DFT results

With LDA, we obtain for Sn substituting for V in a sheet of VTe4 (1 in 4) a work function φ of 5.4 eV. With HSE06, we obtain for Se_O (next to 5 Ca and 1 Mg) in orthorhombic Ca₃MgO₄ (#65) (1 of 16 replaced) a lattice constant a of 6.828 Å, a b-axis lattice constant of 9.287 Å, a unit-cell edge length c of 3.477 Å, an average of the 6 shortest interatomic distances from the doping site of 2.638 Å and a per-atom volume change ΔV/V0 of 8.375 %. With LDA, we obtain for the (110) surface of tetragonal TiTaWAl (#99) (11.5 Å thick layer) (remark: doubtful: it includes the strain energy of another functional's geometry) an E_surf of 2.6 J/m^2. Calculations on trigonal PtNiAl₃ (#156) with r2SCAN yield a near-Fermi-level density of states (DOS, window half-width ≈ 0.4 eV) of 0.218 states/eV per atom. With r2SCAN+rVV10, we obtain for the (110) surface of tetragonal Hf₃Cu (#123) (4.4 Å thick layer) a near-Fermi-level density of states (DOS, window half-width ≈ 0.2 eV) of 0.852 states/eV per atom. Calculations on Ag substituting for In in HfPd2In (P4/mmm) (under +1.6% of biaxial strain in the (001) plane (on the ordered crystal's own axes), 25% Ag) with PBEsol yield a lattice constant a of 3.401 Å, a unit-cell edge length c of 6.085 Å, an average of the 14 shortest interatomic distances from the doping site of 3.063 Å and a per-atom volume change ΔV/V0 of -2.027 %. With PET-OMat-S (machine-learned potential), we obtain for trigonal Pb₅SnS₄Se₂ (#164) a stiffness matrix element C44 of 39.96 GPa, a polycrystalline Poisson's ratio ν (Hill average) of 0.279, a vL (polycrystal) of 3.378 km/s, a polycrystalline shear wave velocity of 1.870 km/s and a θD^el of 205.1 K. Calculations on V_B⁰ (5-fold site) in tetragonal YTaCo₄B₄ (#123) (40 atoms per supercell) with r2SCAN yield a near-Fermi-level density of states (DOS, window half-width ≈ 0.4 eV) of 0.543 states/eV per atom. With SevenNet-l3i5+D3(BJ) (machine-learned potential), we obtain for Tl substituting for Si in a sheet of ScSiSe3 (1 in 8) a substitution energy E_sub of 1.4 eV. With optB88-vdW, we obtain for V_C⁰ (next to 4 Si) in monoclinic SnSi₄C (#8) (36 atoms per supercell) a near-Fermi-level density of states (DOS, window half-width ≈ 0.4 eV) of 0.203 states/eV per atom. Calculations on the (100) surface of orthorhombic Ba₂HgAsBi (#36) (9.6 Å thick layer) with PBEsol yield an E_surf of 0.6 J/m^2. With PBEsol, we obtain for the (100) surface of monoclinic Ba₅Mg (#12) (13.6 Å thick layer) an E_surf of 0.4 J/m^2. Calculations on the (110) surface of tetragonal YScRuAg (#99) (4.7 Å thick layer) with r2SCAN yield an E_surf of 1.3 J/m^2. Calculations on Lu_V (5-fold site) in triclinic V₂O₅ (vanadium pentoxide) (#2) (1 of 8 replaced) with r2SCAN+rVV10 (remark: doubtful: the moment doesn't fit the electron count, so bands are partly filled on this k-mesh) yield a net spin magnetisation per cell of 1.555 μB and a maximum site-projected spin moment of 0.893 μB. With r2SCAN+rVV10, we obtain for Br_O in orthorhombic GeO (germanium monoxide) (#29) (1 of 16 replaced) a net spin magnetisation per cell of 1 μB and a maximum site-projected spin moment of 0.112 μB. Calculations on a (010) slab of YPd₆Zn₅ (~12 Å slab cut parallel to {110} of the tetragonal parent structure, with Pt occupying the outermost Pd sites) with PBEsol yield a near-Fermi-level density of states (DOS, window half-width ≈ 0.2 eV) of 0.405 states/eV per atom.